Calculations on the band of the antisymmetric Si-O stretch of O bonded to two Si (the higher in wavenumber of 2 such; one mode per cell) at the reacting site after the step O-H* + O-SiMe2(NMe2)* → (O)2SiMe2* + HNMe2 (earlier: SiMe2(NMe2)2 binds at O-H and loses NMe2 as HNMe2) on amorphous SiO2 with 4.1 OH/nm² (cell covering 1.5 square nanometres) with r²SCAN+rVV10 (remark: one small patch, and a learned potential made the glass; the product may have lower forms) yield a portion of the band attributable to the stated motion of 80 %. Calculations on an O atom (bonded to 3 In; 3.77 Å from the defect) at an O vacancy (charge 0; the missing O was bonded to 3 In and 1 Zn; nearest metals Zn at 1.8 Å, In at 1.8 Å, In at 2.5 Å, In at 2.7 Å and Zn at 3.8 Å) in amorphous In-Zn-O with In:Zn = 2:1 with r²SCAN (remark: not checked against measurements; a learned potential made the glass; with the core hole its sign may differ) yield a ΔE_B(O 1s, initial state) with respect to the pristine-film O average of -0.35 eV and an initial-state O 1s core-level binding energy shift relative to the same atom in the defect-free structure of -0.10 eV.